Simulation summary

| Crystal | Space group | System | Method | Remark | Largest local magnetic moment (spin contribution) [Bohr magnetons] | lab value |
|---|---|---|---|---|---|---|
| (110) Al5NiFe4 surface | P4/mmm | 4.0 Å thick | HSE06 | - | 3.007 | - |
| ZnPt2Ti3 | Pmma | - | HISS | doubtful | 0.760 | - |
| Cr2FeSe4 | C2/m | - | r²SCAN | - | 3.462 | ordered moment = 3.4 μB (monoclinic, for Fe, neutron diffraction) |
| Al3LaO6 | C2/c | point defect Hf(La), 1 in every 4 substituted | r²SCAN | doubtful: differences from other cells or methods may come from unequal k-meshes, smearings or other settings | 0.381 | - |